* Ga2PAs in Cm: GGA-PBEsol cell parameter a 6.792 Å, length of lattice vector b 3.922 Å, lattice constant c 6.796 Å, mass per unit volume 4.773 g/cm³, mean nearest-neighbor separation 2.379 Å, mean interatomic distance between gallium and its 4 nearest neighbouring atoms 2.402 Å
* SnSi11 in C2: r²SCAN cell parameter a 12.35 Å, length of lattice vector b 5.531 Å, lattice constant c 7.819 Å, mass per unit volume 2.801 g/cm³, mean nearest-neighbor separation 2.369 Å, mean interatomic distance between tin and its 4 nearest neighbouring atoms 2.550 Å